DFT results

At the DFT-r2SCAN level, Eu₆TeO₁₂ in R3̄, no. 148 shows a magnetization M of 1.89 Bohr magnetons per atom.
According to r²SCAN+rVV10, MgCa₅Br₁₂ in C2/m, no. 12 has a shortest Mg–Br bond length of 2.71 Å and a shortest Ca–Br bond length of 2.87 Å.
At the DFT-r2SCAN level, AlGaPt₄Y₂ in P3̄m1, no. 164 shows a main component Vzz of the EFG tensor at Y of -4.62 ×10²¹ V/m², an Y-site field-gradient asymmetry parameter of 0.00, a main component Vzz of the EFG tensor at Ga of 8.09 ×10²¹ V/m², a Ga-site field-gradient asymmetry parameter of 0.00, a magnitude of CQ(Ga) of 33.4 MHz and a maximum gallium nuclear quadrupole resonance (NQR) frequency of 16.7 MHz.
At the r²SCAN+rVV10 level, Rb₄GeSiTe₆ in P1, no. 1 shows a computed lowest direct bandgap of 1.24 eV and a computed electronic band gap Eg with SOC included of 1.09 eV.